DFT results

formula  case  method  remark  activation energy relative to the separately adsorbed reactants [eV]
c-[C(CH(CH3)2)CHCHC(CH3)(O)CHCH]* + O* → c-[C(CH(CH3)2)CHCC(CH3)(O)CHCH]* + OH* on Ru(10-15)  -  rev-vdW-DF2  this method missed its lab check; a much lower path may exist  1.73
the reaction NH3* + O* → NH2* + OH* on Rh(211)  -  RPBE//rev-vdW-DF2  a lower minimum lies just before the saddle  0.86
the reaction AlH2* + CoCl2* → AlH2Cl* + CoCl* on Al/Co-terminated CoAl(110)  -  optB88-vdW//rev-vdW-DF2  the same calculation in rev-vdW-DF2 missed its lab check; the saddle is only one stage's, and another may be higher; DFT didn't follow the whole path; the top lies below the separated reactants or products  -0.07
the reaction Ni(Me-amd)* + O* → Ni(CH3NC(CH3)NCH2)* + OH* on Ni(111)  Me-amd: N,N'-dimethylacetamidinate  rev-vdW-DF2  this method missed its lab check  1.20
reaction of adsorbed HI with adsorbed Cl to form adsorbed HCl and adsorbed I on molybdenum (110)  -  r2SCAN+rVV10//rev-vdW-DF2  the same calculation in rev-vdW-DF2 missed its lab check  0.22
the reaction Ni(CH3CH(CH2)CH3)(tmeda)Cl* + H* → Ni(tmeda)Cl* + CH3CH(CH3)CH3* on Al/Ni-terminated NiAl(110)  tmeda: tetramethylethylenediamine  r2SCAN+rVV10//rev-vdW-DF2  the same calculation in rev-vdW-DF2 missed its lab check; further bonds break past the saddle  0.76
Al(N(CH3)2)3* + ScBr3* → Al(N(CH3)2)3Br* + ScBr2* on the Al/Sc-terminated Al3Sc(111) surface  -  rev-vdW-DF2  this method missed its lab check  1.22
acac* + CH3CH2OH* → Hacac* + CH3CH2O* on Ir(111)  Hacac: acetylacetone (enol), acac: acetylacetonate  optB88-vdW//rev-vdW-DF2  the same calculation in rev-vdW-DF2 missed its lab check; the saddle is only one stage's, and another may be higher; DFT didn't follow the whole path; the top lies below the separated reactants or products  -0.08